Calculated properties

Eu3CdO in Pm-3m, cubic was studied in r2SCAN+rVV10, where its saturation magnetization equals 2.09 T and its spin polarization ratio at the Fermi level equals 53 %.

Within r2SCAN+rVV10, TlPuSn2Br8 in P2/m, monoclinic is found to have a saturation magnetization of 0.14 T.